4H-CSi, defect pair of Si-site Mg and Si-site vanadium, 4H polytype, charge -1, Cs symmetry, local vibrational mode: the 3rd highest of 5, mostly of atoms other than the defect's Mg, in a phonon gap | DFT-r2SCAN (remark: the structure may be metastable in r2SCAN) | mode KE fraction on one C at 2.07 Å from defect Mg (higher of 2 values) 0.21 | mode KE fraction on one C at 2.07 Å from defect Mg (lower of 2 values) 0.17 | kinetic energy fraction of the mode localized on a C atom near the defect 0.13 | mode kinetic energy fraction on the defect Mg 0.06
GaN, defect pair of Ga-site B and interstitial Be (B_Ga–Beᵢ), charge 0, C1 but nearly Cs symmetry, local vibrational mode: the 12th highest of 13, in a phonon gap | DFT-r2SCAN | modal KE fraction (N neighbour, 1.43 Å from defect B) 0.35 | mode kinetic energy fraction on the defect Be 0.17 | modal KE fraction (N neighbour, 1.65 Å from defect Be) 0.10 | mode kinetic energy fraction on the defect B 0.06
MgO (Fm-3m), N on O's site, charge +4, Cs symmetry, local vibrational mode: the 3rd highest of 4, mainly a stretch of Mg-N | DFT-r2SCAN (remark: may lie within the host's longitudinal optical band) | kinetic energy fraction of the mode localized on an O atom near the defect 0.44 | fractional contribution to the mode kinetic energy from a Mg neighbour 1.96 Å away from the N of the defect 0.26 | mode kinetic energy fraction on the defect N 0.10
GaP, defect pair of a missing P atom and interstitial H (v_P–Hᵢ), charge -1, Cs symmetry, local vibrational mode: the highest of 3, mainly a stretch of Ga-H | DFT-r2SCAN | mode kinetic energy fraction on the defect H 0.98 | displacement angle θ relative to ⟨111⟩ (defect H) 7 deg
Ge, defect pair of a Si substitutional and interstitial Li (Si_Ge–Liᵢ), at the measured lattice, charge +1, C2v symmetry, local vibrational mode: the 5th highest of 6, shared by the defect's Si and Li | DFT-r2SCAN | mode KE fraction on one Ge at 2.53 Å from defect Li (higher of 2 values) 0.03 | mode KE fraction on one Ge at 2.53 Å from defect Li (lower of 2 values) 0.03 | displacement angle θ relative to ⟨100⟩ (defect Li) 2 deg
AsGa, defect pair of As-site O and Ga-site Si (O_As–Si_Ga), charge 0, Cs symmetry, local vibrational mode: the 3rd highest of 4 | DFT-r2SCAN | mode kinetic energy fraction on the defect Si 0.55 | mode kinetic energy fraction on the defect O 0.28 | fractional contribution to the mode kinetic energy from a Ga neighbour 1.97 Å away from the O of the defect 0.05 | kinetic energy distribution (KED) fraction for the more strongly contributing of 2 As atoms located 2.38 Å from the defect Si 0.04 | fraction of the mode's kinetic energy on an As atom 2.38 Å from the defect's Si (smaller fraction of 2 such atoms) 0.04 | displacement angle θ relative to ⟨100⟩ (defect Si) 12 deg
HfO₂ (Pca2₁, orthorhombic), defect pair of Hf-site Zr and interstitial H (Zr_Hf–Hᵢ), charge +1, C1 symmetry, local vibrational mode: the 2nd highest of 3, a bend or wag of H across its bond to O | DFT-r2SCAN | mode kinetic energy fraction on the defect H 0.91 | modal KE fraction (O neighbour, 0.97 Å from defect H) 0.05
c-In₂O₃, defect pair of In-site Mo and an O interstitial (Mo_In–Oᵢ), charge 0, C1 symmetry, local vibrational mode: the 4th highest of 6, mostly of atoms other than the defect's O | DFT-r2SCAN (remark: may lie within the host's longitudinal optical band) | mode kinetic energy fraction on O at 2.65 Å from the defect's O 0.02